Computed values

When a Si vacancy with added H near the interface of HfO2/SiO2 on Si0.75Ge0.25(001) strained to Si (3.1 Å into the Si0.75Ge0.25 from interface 1, the upper (001) face of Si0.75Ge0.25 against SiO2) is calculated with r2SCAN (remark: one site in one model; shallow levels aren't counted; a charge that is stable in HSE06 wasn't tried in r2SCAN), the most stable defect charge state with the Fermi energy at the valence-band maximum of Si₀.₇₅Ge₀.₂₅ is 0.00 e and the stable charge state for the Fermi level at the Si₀.₇₅Ge₀.₂₅ conduction band minimum is -1 e.

We ran r2SCAN on H_i near the SiO₂/Si₀.₇₅Ge₀.₂₅(001) interface, Si₀.₇₅Ge₀.₂₅ coherently strained to Si (1.0 Å into the Si0.75Ge0.25 from interface 2, bonded to 1 O at charge +1, bonded to 1 Si at charge -1) (remark: one site in one model; shallow levels aren't counted; its depth differs with its charge) and found that its most stable defect charge state with the Fermi energy at the valence-band maximum of Si₀.₇₅Ge₀.₂₅ is 1 e and its stable charge state for the Fermi level at the Si₀.₇₅Ge₀.₂₅ conduction band minimum is -1 e.

When interstitial H near the interface of pseudomorphic Si on Si0.75Ge0.25(001) (8.2 Å into the Si0.75Ge0.25 from interface 1, bonded to 2 Si at charge +1, bonded to 1 Si at charge -1) is calculated with HISS (remark: one site in one model; shallow levels aren't counted), the most stable defect charge state with the Fermi energy at the valence-band maximum of Si₀.₇₅Ge₀.₂₅ is 1 e and the stable charge state for the Fermi level at the Si₀.₇₅Ge₀.₂₅ conduction band minimum is -1 e.